{"compound": "Y3Ir7B2", "space_group": "R-3m", "method": "DFT (r2SCAN)", "net magnetic moment [μB per atom]": 0.00}
{"compound": "Na2S4O6·2H2O", "space_group": "C2", "method": "r2SCAN+rVV10", "volume [Å³ per atom]": 12.8}
{"compound": "Ca2Pd3Cu", "space_group": "R-3m", "system": "(10-11) slab", "method": "DFT (r2SCAN)", "surface energy [J/m²]": 1.16}
{"compound": "MnNi6As", "space_group": "Fm-3m", "method": "DFT (r2SCAN)", "volume [Å³ per atom]": 11.2}